Computed values

Within DFT-HSE06, the (11$\bar{2}$0) surface of VTiN (P3m1) (t$_{film}$ = 4.3 Å) (remark: doubtful: it includes the strain energy of another functional's geometry) is found to have a γ$_{surf}$ of 2.9 J/m².

Within DFT-r2SCAN, the (110) surface of AgPdSc$_2$ (Fm$\bar{3}$m) (t$_{film}$ = 4.7 Å) is found to have a γ$_{surf}$ of 1.2 J/m².

The (11$\bar{2}$0) surface of CaGeSeO$_6$ (P312) (t$_{film}$ = 4.9 Å) was studied in DFT-HSE06, where its γ$_{surf}$ equals 0.8 J/m².

Within HISS, the (010) surface of BaN$_6$ (P2$_1$/m) (t$_{film}$ = 10.8 Å) (remark: doubtful: it includes the strain energy of another functional's geometry) is found to have a γ$_{surf}$ of 0.3 J/m².